First-principles data

crystal & space group & measured & theory & calculated band gap [eV] \\
\hline
SnO2 & P-3m1 & SnO2 (phase not stated): band gap = 3.5 eV (approximate value, undoped n-type) & GW (G₀W₀@PBEsol) & 3.18 \\
orthorhombic PbTiO3 (lead titanate) & No. 74 & - & PBE+U & 1.92 \\